DFT results

| compound | symmetry | system | theory | remark | result |
|---|---|---|---|---|---|
| Ni₂Al₂Se₅ | P3̄m1 | - | PBEsol+DMFT | not the ground state | largest long-lived d-shell local moment in the paramagnetic state 0.284 μ_B; largest instantaneous d-electron local moment 1.085 μ_B; quasiparticle mass enhancement 1.603 |
| Co₂PdNi₅ | R3m | - | PBEsol+DMFT | - | largest long-lived d-shell local moment in the paramagnetic state 1.143 μ_B; largest instantaneous d-electron local moment 1.747 μ_B |
| Cs₂NaCrF₆ | Fm3̄m | - | PBEsol+DMFT | - | largest long-lived d-shell local moment in the paramagnetic state 2.936 μ_B; largest instantaneous d-electron local moment 3.016 μ_B |
| Ti₂PtPdGa₂ | P6̄m2 | - | PBEsol+DMFT | - | largest long-lived d-shell local moment in the paramagnetic state 0.251 μ_B; largest instantaneous d-electron local moment 1.629 μ_B |
| TaNb₆C₂N₅ | P6̄m2 | O substitutional on N (site 1 of 3), 20% O doping | PBEsol+DMFT | - | largest long-lived d-shell local moment in the paramagnetic state 0.105 μ_B; largest instantaneous d-electron local moment 1.624 μ_B |
| Mg₁₄MnBi | P6̄m2 | Cd substitutional on Mg (next to 2 Bi and 10 Mg), 1 in every 42 substituted | PBEsol+DMFT | - | largest long-lived d-shell local moment in the paramagnetic state 3.369 μ_B; largest instantaneous d-electron local moment 3.484 μ_B |
| CoNiCr₄S₈ | I4̄m2 | - | PBEsol+DMFT | - | largest long-lived d-shell local moment in the paramagnetic state 2.775 μ_B; largest instantaneous d-electron local moment 3.102 μ_B |
| TiCrAs | P6̄2m | - | PBEsol+DMFT | - | largest long-lived d-shell local moment in the paramagnetic state 0.314 μ_B; largest instantaneous d-electron local moment 1.982 μ_B; quasiparticle mass enhancement 1.331 |
| Co8Pt | I4/mmm | - | PBEsol+DMFT | - | largest long-lived d-shell local moment in the paramagnetic state 0.768 μ_B; largest instantaneous d-electron local moment 1.624 μ_B; quasiparticle mass enhancement 2.203 |
| Co3Sn2 | R-3m | - | PBEsol+DMFT | - | largest long-lived d-shell local moment in the paramagnetic state 0.545 μ_B; largest instantaneous d-electron local moment 1.496 μ_B |
| MnFe₃Ni (110) | I4mm | 5.9 Å thick layer | PBEsol+DMFT | - | largest long-lived d-shell local moment in the paramagnetic state 2.652 μ_B; largest instantaneous d-electron local moment 3.119 μ_B |
| scheelite-type calcium wolframate | - | Mn substitutional on Ca, 1 in every 8 substituted | PBEsol+DMFT | - | largest long-lived d-shell local moment in the paramagnetic state 4.885 μ_B; largest instantaneous d-electron local moment 4.897 μ_B |
| CuFeSb | - | (100) film, approx. thickness 8 Å, Ag instead of the outermost Cu | PBEsol+DMFT | - | largest long-lived d-shell local moment in the paramagnetic state 2.075 μ_B; largest instantaneous d-electron local moment 2.421 μ_B |
| ordered Ta₀.₁₂₅Nb₀.₈₇₅ | I4/mmm | - | PBEsol+DMFT | - | largest long-lived d-shell local moment in the paramagnetic state 0.147 μ_B; largest instantaneous d-electron local moment 1.743 μ_B |
| Ba4CoNi3Ga8 | Cm | - | PBEsol+DMFT | - | largest long-lived d-shell local moment in the paramagnetic state 0.315 μ_B; largest instantaneous d-electron local moment 1.418 μ_B; quasiparticle mass enhancement 1.188 |
| Cr2Pt6B | Fm-3m | (111) surface, 13.8 Å film | PBEsol+DMFT | - | largest long-lived d-shell local moment in the paramagnetic state 4.321 μ_B; largest instantaneous d-electron local moment 4.412 μ_B |
| Fe2Ir | C2/m | - | PBEsol+DMFT | - | largest long-lived d-shell local moment in the paramagnetic state 2.279 μ_B; largest instantaneous d-electron local moment 2.618 μ_B |
| Nb₄O₅ | P4₂/nmc | - | PBEsol+DMFT | - | largest long-lived d-shell local moment in the paramagnetic state 0.071 μ_B; largest instantaneous d-electron local moment 1.576 μ_B |
| Sc₂Pd₄ZnIn | R3̄m | Mg substitutional on Sc, 1 in every 8 substituted | PBEsol+DMFT | - | largest long-lived d-shell local moment in the paramagnetic state 0.016 μ_B; largest instantaneous d-electron local moment 0.692 μ_B |
| Fe₆AlGe | P6̄m2 | - | PBEsol+DMFT | - | largest long-lived d-shell local moment in the paramagnetic state 1.582 μ_B; largest instantaneous d-electron local moment 2.239 μ_B |
| D03-ordered triiron aluminide | - | Au substitutional on Al, 1 in every 8 substituted | PBEsol+DMFT | - | largest long-lived d-shell local moment in the paramagnetic state 2.333 μ_B; largest instantaneous d-electron local moment 2.625 μ_B |
| Y₆MnSn₂ | - | (10-10) film, ca. 14 Å thick, in the ordered crystal's own setting, outermost Sn sites occupied by Ge | PBEsol+DMFT | - | largest long-lived d-shell local moment in the paramagnetic state 1.406 μ_B; largest instantaneous d-electron local moment 2.608 μ_B; quasiparticle mass enhancement 1.267 |
| Cr₅B₆ | Cmmm | Mn substitutional on Cr (site 2 of 3), 1 in every 20 substituted | PBEsol+DMFT | - | largest long-lived d-shell local moment in the paramagnetic state 0.918 μ_B; largest instantaneous d-electron local moment 2.093 μ_B |
| SrRuAlO₆ | P312 | - | PBEsol+DMFT | - | largest long-lived d-shell local moment in the paramagnetic state 0.583 μ_B; largest instantaneous d-electron local moment 1.766 μ_B |